DFT results

At the r²SCAN-D4/SMD//B3LYP-D4 level, H₃PO₄-assisted hydrolysis of the Si–O bond in the SiO₂ cluster model Si(OSiH₃)₂(OH)-OH in aqueous solution (3 additional explicit H₂O, etchant at 1 mol L⁻¹, associative reaction path) (remark: this method missed its lab check) shows an overall free-energy barrier ΔG‡ (25 °C, largest climb from the reactants or any earlier minimum) of 71.2 kJ/mol and a log10 of the reaction rate per bond in 1/s from the Eyring equation at 25 °C with 1 M etchant of 0.3. According to PBE0-D3(BJ)/SMD//B3LYP-D4, Hf–O bond cleavage in Hf(OH)₃-OHf(OH)₃ (a cluster model of HfO₂) by H₃PO₄ in aqueous solution (1 more explicit water molecule(s), etchant 1 M, mechanism in which the metal first takes up the new group) (remark: this method missed its lab check; the metal has fewer neighbors than in many solids, so may react far more easily than its film; the metal may hold too few waters; ωB97M-V's barriers on metals are below measured ones; forms with a further bridge, which can be much lower, were left out) has a Gibbs free energy barrier at 25 °C (largest rise from the reactants or any preceding minimum, including off-path minima) of 51.8 kJ/mol and a log10 of the reaction rate per bond in 1/s from the Eyring equation at 25 °C with 1 M etchant of 3.7. According to ωB97M-V/SMD//B3LYP-D4, the aqueous cleavage of the Si-O bond of SiH(GeH3)2-OH (a cluster model of SiGe) by HF with H3O⁺ (3 further explicit waters, etchant at 1 mol/L, its parts already together, an alternative to the lowest path found, direct path with no adduct) (remark: this method missed its lab check) has an overall free-energy barrier ΔG‡ (25 °C, largest climb from the reactants or any earlier minimum) of 44.2 kJ/mol. According to LC-ωPBE-D3(BJ)/SMD//B3LYP-D4, the aqueous cleavage of the Si-O bond of Si(OH)2F-OH by two HF (associative mechanism, not the lowest pathway located, 3 additional explicit waters, preformed etchant complex at 1 mol/L) (remark: this method missed its lab check) has an overall free-energy barrier ΔG‡ (25 °C, largest climb from the reactants or any earlier minimum) of 50.4 kJ/mol.